Task: estimate the MS1 result for CsTcF6 [Fm-3m].
Answer: density of states within about 0.2 eV of the Fermi energy 2.089 states/eV per atom

Q: What does PBEsol give for the Ru-Cu-Al compound RuCuAl [P-3m1]?
A: The C33 is 393.3 GPa, the C44 is 66.75 GPa, the orientationally averaged unscreened plasma frequency is 4.484 eV, the ħω_p,ab is 4.399 eV, the Drude plasma energy ħω_p along the c axis is 4.649 eV and the direction-averaged resistivity scaling figure of merit (ρ_0λ) is 10.47 10⁻¹⁶ Ω m².

Task: estimate the PBEsol result for GaIn3S2Te4 [P1] (remark: doubtful).
Answer: mean clamped-ion dielectric constant 8.891 and mean long-wavelength refractive index 2.982

Q: What does PBEsol+DMFT give for the Ti-Ta-Mo-Ir compound TiTaMoIr [F-43m]?
A: The maximum long-time d-shell magnetic moment in the paramagnetic phase is 0.021 μB, the instantaneous d-shell moment (maximum over sites) is 1.667 μB and the quasi-particle mass in units of the bare band mass is 1.059.